DFT results

[r2SCAN+rVV10] rhombohedral Ba3As2O8 (01-12) covered by monoclinic Pd5B2 (201) (remark: this method failed a lab check: work of separation): work per unit area to separate the interface into two free surfaces = 0.925 J/m2
[r2SCAN+rVV10] cubic SrS (100) covered by tetragonal Ba2ZnN2 (001): work per unit area to separate the interface into two free surfaces = 1.19 J/m2, shortest interatomic distance across the interface = 2.70 Å, interface dipole = -2.41 eV
[r2SCAN+rVV10] cubic InP (110) covered by orthorhombic Gd3NbO7 (100): work per unit area to separate the interface into two free surfaces = 1.19 J/m2, shortest interatomic distance across the interface = 2.08 Å
[r2SCAN+rVV10] P-62m SrAs(10-10) on I-42d CuGaTe2(110): work per unit area to separate the interface into two free surfaces = 1.08 J/m2, shortest interatomic distance across the interface = 2.43 Å, interface dipole = -1.86 eV
[r2SCAN+rVV10] monoclinic BiVO4 (010) covered by orthorhombic NbB (010) (remark: this method failed a lab check: work of separation): work per unit area to separate the interface into two free surfaces = 3.18 J/m2
[r2SCAN+rVV10] monoclinic BiVO4 (110) covered by hexagonal AgAlO2 (11-20): work per unit area to separate the interface into two free surfaces = 1.16 J/m2, shortest interatomic distance across the interface = 1.82 Å, interface dipole = 0.0573 eV
[r2SCAN+rVV10] TiO2 (100) (P42/mnm) covered by hexagonal LiO (10-12), lattice match 2: work per unit area to separate the interface into two free surfaces = 1.89 J/m2, shortest interatomic distance across the interface = 1.88 Å, interface dipole = -1.37 eV
[r2SCAN+rVV10] cubic MgO (100) covered by cubic Au (100) (remark: this method failed a lab check: work of separation): work per unit area to separate the interface into two free surfaces = 0.984 J/m2
[r2SCAN+rVV10] Cm InGa3N4(010) [wurtzite (11-20)] on I-42d MgGeAs2(100): work per unit area to separate the interface into two free surfaces = 1.47 J/m2, shortest interatomic distance across the interface = 1.88 Å, interface dipole = 0.623 eV
[r2SCAN+rVV10] P-6m2 MoC(11-20) on Fm-3m Cu(100), fit 4: work per unit area to separate the interface into two free surfaces = 3.43 J/m2, shortest interatomic distance across the interface = 2.02 Å, work function of the film minus that of the substrate = -0.287 eV
[r2SCAN+rVV10] rhombohedral B (11-20) covered by cubic Sc2O3 (110): work per unit area to separate the interface into two free surfaces = 2.59 J/m2, shortest interatomic distance across the interface = 1.44 Å, interface dipole = -1.77 eV
[r2SCAN+rVV10] cubic RuS2 (100) covered by cubic ScF3 (100): work per unit area to separate the interface into two free surfaces = 0.809 J/m2, shortest interatomic distance across the interface = 2.13 Å, interface dipole = 1.03 eV